First-principles data

At the BEEF-vdW level, Al$_{20}$Li$_{9}$Pt$_{6}$Rh [C2/m] shows a heat of formation of -0.6 eV per atom. According to r2SCAN+rVV10, scandium(III) sulfide (Sc$_{2}$S$_{3}$) [P2$_{1}$/m] has a density ρ of 2.94 g cm⁻³ and a cohesive energy per atom of 5.69 eV per atom. Measurements on Sc2S3 (Fddd) find a density of 2.91 g/cm³ and a cohesive energy of 5.71 eV per atom (heats of formation). At the r2SCAN+U level, FeCr(PO4)2 [C2/m] shows a modulus of elasticity in shear of 81 GPa and a modulus of elasticity in tension of 198 GPa. According to r2SCAN+U, Ba$_{15}$BiCu$_{8}$O$_{48}$W$_{8}$ [Pm] (remark: the magnetic order is undecided) has a magnetic moment per atom of 0.1 μB/atom.